Calculated properties

Q: What does r²SCAN with half a core hole give for an O atom (neighbours Ga at 1.83 Å (which has 4 O), In at 2.11 Å (6 O), In at 2.18 Å (5 O)) in amorphous InGaZnO4 (defect-free, quenched sample 8, 1 eV broadening, energy scale calibrated to ZnO's measured peak) (remark: such values missed their lab check; a learned potential made the glass)?
A: The O K-edge onset energy (σ = 0.25 Mb) is 531.47 eV, the spectral centroid E_c of the oxygen K-edge absorption in the range 528 to 548 eV is 538.83 eV, the energy of the 1st of 2 peaks in the oxygen K-edge X-ray absorption spectrum is 533.5 eV and the O K-edge XAS peak position (peak 2 of 2) is 537.4 eV.

Q: What does r²SCAN give for a Ga atom (with a share of the trapped electrons; neighbours O at 1.83, 1.88 and 2.03 Å; nearest metal In at 2.70 Å; 2.69 Å from the defect) at an O vacancy holding one H (charge -1; as H on metal; the missing O was bonded to 1 In and 2 Ga; nearest metals Ga at 1.8 Å, In at 2.0 Å, Ga at 2.7 Å, Ga at 3.0 Å and Ga at 3.5 Å) in indium gallium oxide (amorphous, 3 In per 1 Ga) (remark: a learned potential made the glass; it may ionize in a larger cell; metals trap two of the electrons, and in HSE06 such forms are almost never as stable as charge +1)?
A: The number of s electrons gained within the atom's sphere on introducing the defect is 0.14.